| Compound | Symmetry | System | Theory | Volume [Å³ per atom] |
|---|---|---|---|---|
| rhombohedral Ba2Ag11Al6 | R-3m | no spin | DFT-r2SCAN | 19.7 |
| monoclinic KFeTaN3 | Cc | - | r2SCAN+rVV10 | 15.0 |
| orthorhombic RhVO4 | Cmcm | - | r2SCAN+U | 12.0 |
| tetragonal CaPt2O4 | P4_2/mmc | - | DFT-r2SCAN | 13.2 |